compound  symmetry  functional  result
Al2Cu15Y2  No. 166  r2SCAN  density 7.55 g/cm³; energy above competing phases 32 meV/atom; cohesive energy 4.06 eV/atom; states at Fermi level 0.50 per eV per atom
Cu3Li5S4  No. 215  r2SCAN  volume 14.4 Å³ per atom
CuCaI3  No. 164  HSE06  calculated least direct gap 3.49 eV
FeCs3Cl2F4  No. 123  r2SCAN  largest atomic moment 3.92 μB; magnetisation 0.00 T; lead of parallel spins over the best other order -133 meV per magnetic atom
Co4MnMg  No. 216  r2SCAN  largest atomic moment 3.81 μB; magnetisation 1.64 T; size of the spin polarisation at Fermi level 58 %; lead of parallel spins over the best other order 155 meV per magnetic atom
InZnCsF6  No. 74  PBE  net magnetic moment 0.00 μB per atom
AlCuY  No. 63  r2SCAN  bulk modulus 88 GPa
Ba2BiCoO6  I4/mmm  HSE06  net magnetic moment 0.00 μB per atom
AlYCl6  No. 149  r²SCANh  net magnetic moment 0.00 μB per atom
Ni2CoSc  No. 194  r2SCAN  density 7.30 g/cm³; energy above competing phases 142 meV/atom; cohesive energy 4.74 eV/atom; states at Fermi level 0.67 per eV per atom
SnCs2F6  No. 164  PBE  formation energy -2.75 eV per atom
AlI2Br  C2/m  r²SCAN+D4  net magnetic moment 0.00 μB per atom